Calculated properties

In7GaAl2P6As4 in C2 by r2SCAN+D3(BJ) (remark: doubtful: it includes the strain energy of another functional's geometry) => heat of formation -0.41 eV/atom
NbMo2S5Se in Cm by rev-vdW-DF2 => heat of formation -1.04 eV/atom
monoclinic Cu2SiS3 in Cc by GGA-PBEsol => heat of formation -0.50 eV/atom
BiInSb2Se6 in Cm, atomically thin sheet, layer count 1 by SCAN+rVV10 (remark: doubtful: it includes the strain energy of another functional's geometry) => heat of formation -0.29 eV/atom
Mo3SiGe5 in C2 by r²SCAN => heat of formation -0.10 eV/atom
CaCu2SiSe4 in I222 by PBEsol+D3(BJ) => heat of formation -0.63 eV/atom
LaFe2Si in R-3m by r2SCAN+rVV10 => heat of formation -0.24 eV/atom
Ti2Mo2Rh in I4/mmm by OFR2 (remark: doubtful: it includes the strain energy of another functional's geometry) => heat of formation -0.48 eV/atom
Co4PdAl5 in P4/mmm by r²SCAN => heat of formation -0.60 eV/atom
Hf4AlC2Te in P-6m2 by r²SCAN => heat of formation -0.84 eV/atom
Sn3SiSe8 in C222 by MACE-MPA-0 (machine-learned potential) => heat of formation -0.11 eV/atom
CsCO3 in R-3c by MACE-MPA-0 (machine-learned potential) (remark: doubtful: it relaxed to a cell whose proportions differ from the given one's by over 8%) => heat of formation -1.61 eV/atom